{"compound": "SiF3N(CH3)2/C54-TiSi2(131) (Si/Ti-terminated, axis convention a < b < c)", "method": "optB88-vdW//rev-vdW-DF2", "remark": "the same calculation in rev-vdW-DF2 missed its lab check on binding energies", "Gibbs adsorption energy within the harmonic approximation at 200 °C and 10 Pa [eV]": 0.18}
{"compound": "SiCl3F* on Si-terminated HfSi(210) (cell axes b < c < a)", "method": "rev-vdW-DF2", "remark": "this method missed its lab check on binding energies", "Gibbs adsorption energy within the harmonic approximation at 200 °C and 10 Pa [eV]": 0.63, "Gibbs adsorption energy within the harmonic approximation at 300 °C and 10 Pa [eV]": 0.87, "Gibbs adsorption energy within the harmonic approximation at 400 °C and 10 Pa [eV]": 1.11}
{"compound": "Cu(dmap)2 adsorbed on Al/Cu-terminated θ-CuAl2(101)", "system": "dmap: 1-dimethylamino-2-propoxide", "method": "optB88-vdW//rev-vdW-DF2", "remark": "the same calculation in rev-vdW-DF2 missed its lab check on binding energies; a bond is so stretched that an adsorbate may be little more than its pieces; some starts fell apart, so it may be short-lived", "Gibbs adsorption energy within the harmonic approximation at 200 °C and 10 Pa [eV]": -2.93, "Gibbs adsorption energy within the harmonic approximation at 300 °C and 10 Pa [eV]": -2.65, "Gibbs adsorption energy within the harmonic approximation at 400 °C and 10 Pa [eV]": -2.37}
{"compound": "CH2CHNCCH2/CoSi2(110) with mixed Co/Si termination", "method": "rev-vdW-DF2", "remark": "this method missed its lab check on binding energies; the surface itself rearranges", "Gibbs adsorption energy within the harmonic approximation at 200 °C and 10 Pa [eV]": -1.35, "Gibbs adsorption energy within the harmonic approximation at 300 °C and 10 Pa [eV]": -1.01, "Gibbs adsorption energy within the harmonic approximation at 400 °C and 10 Pa [eV]": -0.68}
{"compound": "Al(CH3)2(N(CH3)2) adsorbed on Al-terminated D0₂₃-ZrAl3(110)", "method": "r2SCAN+rVV10//rev-vdW-DF2", "remark": "the same calculation in rev-vdW-DF2 missed its lab check on binding energies; some starts fell apart, so it may be short-lived", "Gibbs adsorption energy within the harmonic approximation at 200 °C and 10 Pa [eV]": -0.67, "Gibbs adsorption energy within the harmonic approximation at 300 °C and 10 Pa [eV]": -0.36, "Gibbs adsorption energy within the harmonic approximation at 400 °C and 10 Pa [eV]": -0.05}
{"compound": "Al(CH3CH(CH2)CH3)Cl2 fragment on the aluminum-terminated NiAl(100) surface", "method": "r2SCAN+rVV10//rev-vdW-DF2", "remark": "the same calculation in rev-vdW-DF2 missed its lab check on binding energies", "Gibbs adsorption energy within the harmonic approximation at 200 °C and 10 Pa [eV]": -1.47, "Gibbs adsorption energy within the harmonic approximation at 300 °C and 10 Pa [eV]": -1.19, "Gibbs adsorption energy within the harmonic approximation at 400 °C and 10 Pa [eV]": -0.91}
{"compound": "Rh(CH2CHCH2)3 on Rh(100)", "method": "rev-vdW-DF2", "remark": "this method missed its lab check on binding energies; a bond is so stretched that an adsorbate may be little more than its pieces", "Gibbs adsorption energy within the harmonic approximation at 200 °C and 10 Pa [eV]": -2.96, "Gibbs adsorption energy within the harmonic approximation at 300 °C and 10 Pa [eV]": -2.67, "Gibbs adsorption energy within the harmonic approximation at 400 °C and 10 Pa [eV]": -2.39}
{"compound": "Al(CH3CH(CH2)CH3)3 adsorbed on Al-terminated Ni2Al3(10-11)", "method": "rev-vdW-DF2", "remark": "this method missed its lab check on binding energies; some starts fell apart, so it may be short-lived", "Gibbs adsorption energy within the harmonic approximation at 200 °C and 10 Pa [eV]": -0.03, "Gibbs adsorption energy within the harmonic approximation at 300 °C and 10 Pa [eV]": 0.27, "Gibbs adsorption energy within the harmonic approximation at 400 °C and 10 Pa [eV]": 0.56}